Simulation summary

[LAK on r2SCAN geometries] Mo-substituted ZnO (P63mc, Zn-site dopant fraction 6.25%, dopant concentration 2.6×10²¹ cm⁻³), periodic array of neutral dopants, at the undoped r2SCAN lattice, no spin-orbit coupling (remark: not checked against measurements): mean energy of the lowest majority-spin Mo d level in the conduction band (above the valence band edge) = 2.99 eV, bottom of the lowest majority-spin Mo d level in the conduction band (above the valence band edge) = 2.70 eV, top of the lowest majority-spin Mo d level in the conduction band (above the valence band edge) = 3.27 eV, occupancy of the lowest majority-spin Mo d level in the conduction band = 69 %, share on Mo of the lowest majority-spin Mo d level in the conduction band = 67 %